H₂InAsO₅ in P-1, no. 2, Cd_In center, 1-in-4 replacement | DFT-LDA | computed largest gap near EF: 1.995 eV | computed highest occupied to lowest unoccupied eigenvalue gap: 0.315 eV
NaCsSb(100) surface in I4/mmm, no. 139, 8.2 Å thick | DFT (PBEsol) | γ_surf: 0.33 J/m^2
Ga₂Ir₄TiHf in Cmmm, no. 65 | PET-OMat-S (machine-learned potential) | shear modulus (VRH average): 86.41 GPa | VRH Young's modulus: 229.1 GPa | ω_max(Γ) of the simulation cell: 273.3 cm-1 | alloy formation enthalpy from the I4/mmm parent compounds TiIr₂Ga and HfIr₂Ga: 6.582 meV atom⁻¹ | VRH Poisson's ratio: 0.326 | longitudinal sound velocity vl (polycrystalline): 4.652 km/s
HgCu₂GeSSe₃(010) surface in Cm, no. 8, 12.1 Å thick | r2SCAN meta-GGA | electron affinity: 4.93 eV